Al<sub>5</sub>CoY (No. 123) by OFR2 (remark: doubtful: it includes the strain energy of another functional's geometry) → formation energy from the elements -0.49 eV atom⁻¹
ZnAgTe<sub>2</sub> (No. 122) by PBEsol → formation energy from the elements -0.12 eV atom⁻¹